DFT results

- GaP [F-43m], recoiling Ga atom, bonded to 4 P, 144-atom cell at 0 K, kicked along [-1 1 0.2], 43° from pointing at a bonded neighbour, on a line that passes 0.5 Å from the Ga atom 3.8 Å ahead, one trajectory after a recoil of 13.1 eV: r2SCAN molecular dynamics number of surviving Ga vacancies 1, number of surviving P vacancies 0.00, number of surviving interstitials, off-site atoms and antisites 1, number of same-species replacements 0.00, final distance of the primary recoil atom from its original lattice site 4.6 angstrom